Formula, Symmetry, Case, Theory, Result
K₂CrCl₂Br₂, I4/mmm, -, vdW-DF-cx, net spin moment 0.57 Bohr magnetons per atom
RhNi₂Cu₂Al₅, P4mm, +1% biaxial strain in the (001) plane, SevenNet-l3i5 (machine-learned potential), average volume per atom 12.9 A^3/atom